Calculated properties

orthorhombic NiGe (Pnma), (001) surface, 5.7 Å film by LDA → work function φ 4.46 eV
niobium mononitride, (10-10) slab, about 10 Å thick, with Mo for the outermost Nb by r2SCAN → work function φ 3.76 eV
TaSi2C2Sn (No. 156), (11-20) surface, 4.7 Å film by PBE → work function φ 4.60 eV
ScNbS2Se2 (No. 12), two-dimensional crystal, 1 layer by PBE+D3(BJ) → work function φ 5.75 eV
indium, (001) slab, about 12 Å thick by PBE → work function φ 3.88 eV
HfVS4, two-dimensional crystal by r2SCAN+rVV10 → work function φ 6.18 eV
Ti2SiGe (C2/m), (010) surface, 3.6 Å film by PBEsol → work function φ 4.15 eV
CoPd (No. 166), (11-20) surface, 5.4 Å film by LDA → work function φ 4.77 eV